Calculations on Ar diffusing interstitially in tetragonal rutile SnO$_{2}$ (path: the lowest for long-range travel along one line, charge 0) with DFT-HSE06 (remark: not checked against measurements) yield a migration barrier of 0.23 eV, a migration volume (positive if pressure raises the barrier) of 1.2 Å³, a biaxial strain sensitivity of the activation energy for migration, (001) plane, tension positive of -26 meV/%, a lowest (signed) strain coefficient of the migration energy among orientations, under uniaxial tension along [100] of -7 meV/% and a maximum strain derivative of the migration barrier over orientations, uniaxial stress along [100] (tensile strain positive) of -4 meV/%.
Calculations on Sb diffusing interstitially in Mo$_{3}$Si in Pm-3n, #223 with optB86b-vdW on r2SCAN geometries (remark: not checked against measurements) yield a 3D migration barrier of 3.01 eV, a highest saddle-point energy along the Sb diffusion path relative to bulk Sb of 10.44 eV, an energy cost of the true interstitial over the most stable form, where it replaces a host atom on its site of 1.87 eV and a direct interstitial hopping barrier (no intermediate substitutional configuration) of 1.13 eV.
With optB86b-vdW on r2SCAN geometries, we obtain for Al migration by the interstitial mechanism in NbSi2 in P6222 (remark: not checked against measurements) a 3D migration barrier of 0.70 eV and a highest saddle-point energy along the Al diffusion path relative to bulk Al of 4.00 eV.
With DFT-HSE06, we obtain for Ag diffusing interstitially in rutile GeO$_{2}$ in P4$_{2}$/mnm, #136 (path: the lowest for long-range travel along one line, charge +2) (remark: not checked against measurements) a migration barrier of 0.34 eV and a migration volume (positive if pressure raises the barrier) of -0.1 Å³.
With RPBE on r2SCAN geometries, we obtain for Ge diffusing interstitially in W$_{2}$C in P-31m, #162 (remark: not checked against measurements) an E$_{m}$ in the (001) plane of 0.79 eV, a 3D migration barrier of 2.28 eV and a highest saddle-point energy along the Ge diffusion path relative to bulk Ge of 6.02 eV.
Calculations on Sn migration by the vacancy mechanism in RuSi in Pm-3m (on Si's site, paired with a vacancy of Si) with RPBE on r2SCAN geometries (remark: not checked against measurements; activation energies built on it missed their lab check) yield a 3D migration barrier of 2.34 eV and an energy of the highest solute–vacancy exchange transition state above the lowest-energy solute–vacancy pair of 2.34 eV.
With DFT-PBEsol, we obtain for diffusion of the pair of substitutional Ag and a vacancy on Al sites along the Σ3 (112)[1-10] symmetric tilt grain boundary in L12 Al3Sc (remark: not checked against measurements) a [1-10] migration barrier of 1.03 eV, a [11-1] migration barrier of 0.99 eV, a lowest-direction migration energy relative to bulk of -0.15 eV and a migration barrier in the easiest direction minus the bulk's, plus the segregation energy of -0.30 eV.
With RPBE on r2SCAN geometries, we obtain for vacancy-mediated Ga diffusion in HfC in Fm-3m, #225 (on the C sublattice, in a pair with one C vacancy) (remark: not checked against measurements; activation energies built on it missed their lab check) a 3D migration barrier of 3.03 eV and an energy of the highest solute–vacancy exchange transition state above the lowest-energy solute–vacancy pair of 2.14 eV.
Calculations on Sn migration by the vacancy mechanism in ZrC in Fm-3m (on C's site, paired with a vacancy of C) with RPBE on r2SCAN geometries (remark: not checked against measurements; activation energies built on it missed their lab check) yield a 3D migration barrier of 2.89 eV and an energy of the highest solute–vacancy exchange transition state above the lowest-energy solute–vacancy pair of 2.23 eV.
Calculations on diffusion of the pair of substitutional Ag and a vacancy on Al sites in bulk CsCl-type IrAl with DFT-PBEsol (remark: not checked against measurements) yield a migration energy of 2.81 eV.
With DFT-r2SCAN, we obtain for vacancy-mediated Sc diffusion in TiN in Fm-3m, #225 (on the Ti sublattice, in a pair with one Ti vacancy) (remark: not checked against measurements; activation energies built on it missed their lab check) a 3D migration barrier of 3.93 eV and an energy of the highest solute–vacancy exchange transition state above the lowest-energy solute–vacancy pair of 3.93 eV.
Calculations on Na diffusing interstitially in Ni$_{2}$Si in Pnma, #62 (lattice parameters b < a < c) with PBEsol on r2SCAN geometries (remark: not checked against measurements; the whole cell distorts, so it may depend on the cell's size) yield a migration barrier E$_{m}$ (∥ [010]) of 1.28 eV, a 3D migration barrier of 1.70 eV and a highest saddle-point energy along the Na diffusion path relative to bulk Na of 6.92 eV.
Calculations on diffusion of the interstitial H along the (103)[010] symmetric tilt grain boundary in C11b MoSi2 with RPBE (remark: not checked against measurements) yield a [010] migration barrier of 0.29 eV, a [-301] migration barrier of 0.71 eV, a lowest-direction migration energy relative to bulk of -0.07 eV and a migration barrier in the easiest direction minus the bulk's, plus the segregation energy of -0.03 eV.
With optB86b-vdW on r2SCAN geometries, we obtain for vacancy-mediated Cr diffusion in Ti$_{2}$AlN in P6$_{3}$/mmc, #194 (on the Al sublattice, in a pair with one Al vacancy) (remark: not checked against measurements; activation energies built on it missed their lab check) an E$_{m}$ in the (001) plane of 0.81 eV and an energy of the highest solute–vacancy exchange transition state above the lowest-energy solute–vacancy pair of 0.71 eV.
Calculations on Pd migration by the interstitial mechanism in wurtzite BeO in P63mc (path: the lowest for long-range travel within one plane, charge 0) with DFT-PBEsol (remark: not checked against measurements) yield a migration barrier of 0.62 eV, a migration volume (positive if pressure raises the barrier) of 1.7 Å³, a biaxial strain sensitivity of the activation energy for migration, (001) plane, tension positive of -19 meV/%, a lowest (signed) strain coefficient of the migration energy among orientations, under uniaxial tension along [100] of -42 meV/% and a maximum strain derivative of the migration barrier over orientations, uniaxial stress along [100] (tensile strain positive) of 46 meV/%.
With DFT-PBEsol, we obtain for diffusion of the pair of substitutional Cu and a vacancy on Ni sites along the coincidence interface of NiAl(110) with Si-terminated 3C-SiC(111) (matched at 10:14 surface cells, rotated by 10.9°, SiC strained by 1.4% and -0.6%) (remark: the same calculation in r2SCAN missed its lab check; an idealized interface) a [001] migration barrier of 3.11 eV.
With DFT-PBEsol, we obtain for Sb diffusing interstitially in rhombohedral perovskite LaAlO$_{3}$ (path: the lowest for long-range travel, charge +3) (remark: an unconfirmed saddle; not checked against measurements) a migration barrier of 1.69 eV.
Calculations on diffusion of the pair of substitutional W and a vacancy on Si sites along the Σ5 (310)[001] symmetric tilt grain boundary in fluorite NiSi2 with RPBE (remark: not checked against measurements; the defect's lowest form includes an antisite, and might come apart; a lower path may exist) yield a [001] migration barrier of 1.97 eV, a [1-30] migration barrier of 2.33 eV, a lowest-direction migration energy relative to bulk of -0.46 eV and a migration barrier in the easiest direction minus the bulk's, plus the segregation energy of -0.93 eV.
Calculations on vacancy-mediated Cr diffusion in V$_{2}$AlC in P6$_{3}$/mmc, #194 (on the Al sublattice, in a pair with one Al vacancy) with optB86b-vdW on r2SCAN geometries (remark: not checked against measurements; activation energies built on it missed their lab check) yield an E$_{m}$ in the (001) plane of 1.01 eV and an energy of the highest solute–vacancy exchange transition state above the lowest-energy solute–vacancy pair of 1.01 eV.
With optB86b-vdW on r2SCAN geometries, we obtain for Pd migration by the interstitial mechanism in Ni3Si in Pm-3m (remark: not checked against measurements) a 3D migration barrier of 1.34 eV and a highest saddle-point energy along the Pd diffusion path relative to bulk Pd of 4.82 eV.
With DFT-PBEsol, we obtain for vacancy-mediated N diffusion on the As sublattice in AlAs (path: the lowest for long-range travel, charge -1) (remark: not checked against measurements) a migration barrier of 1.88 eV, a migration volume (positive if pressure raises the barrier) of -0.6 Å³, a strain derivative of the migration barrier for biaxial strain in the (001) plane (tensile positive), minimum over orientations of -184 meV/%, a strain derivative of the migration barrier for biaxial strain in the (001) plane (tensile positive), maximum over orientations of 208 meV/%, a lowest (signed) strain coefficient of the migration energy among orientations, under uniaxial tension along [110] of -126 meV/% and a maximum strain derivative of the migration barrier over orientations, uniaxial stress along [110] (tensile strain positive) of 115 meV/%.
Calculations on vacancy-mediated Y diffusion in Nb$_{4}$N$_{3}$ in I4/mmm, #139 (on the Nb sublattice, in a pair with one Nb vacancy) with DFT-r2SCAN (remark: not checked against measurements; activation energies built on it missed their lab check) yield an E$_{m}$ in the (001) plane of 3.91 eV, an upper bound on the migration barrier for three-dimensional diffusion of 4.62 eV and an energy of the highest solute–vacancy exchange transition state above the lowest-energy solute–vacancy pair of 3.91 eV.
With optB86b-vdW on r2SCAN geometries, we obtain for vacancy-mediated Ga diffusion in MoC in P-6m2, #187 (on the Mo sublattice, in a pair with one Mo vacancy) (remark: not checked against measurements; activation energies built on it missed their lab check) an E$_{m}$ in the (001) plane of 3.08 eV, an upper bound on the migration barrier for three-dimensional diffusion of 3.76 eV and an energy of the highest solute–vacancy exchange transition state above the lowest-energy solute–vacancy pair of 1.11 eV.
With RPBE on r2SCAN geometries, we obtain for vacancy-mediated La diffusion in WC in P-6m2, #187 (on the W sublattice, in a pair with one W vacancy) (remark: not checked against measurements; activation energies built on it missed their lab check) an E$_{m}$ in the (001) plane of 5.00 eV, an upper bound on the migration barrier for three-dimensional diffusion of 5.00 eV and an energy of the highest solute–vacancy exchange transition state above the lowest-energy solute–vacancy pair of 1.33 eV.